{"compound": "W_Si substitutional defect at the coherent heterointerface of C54 TiSi2(001) and α-quartz SiO2(0001) (O-terminated)", "system": "one solute atom per 0.59 nm², matched at 1:1 surface cells, rotated by 0.1°, SiO2 strained by -2.9% and -3.4%, with a the shortest axis and c the longest", "method": "r²SCAN", "remark": "not checked against measurements; an idealized interface, with no sites tried inside the SiO2; may not be fully relaxed; may depend strongly on the coverage; the host has moments that may be an artifact; the conductor would break within itself first; the fracture surfaces are metastable; the bare oxygen-rich face may have a lower form", "free-surface segregation energy from a substitutional site in bulk TiSi2 (negative if bound), solute on the TiSi2 fracture surface [eV]": -1.73}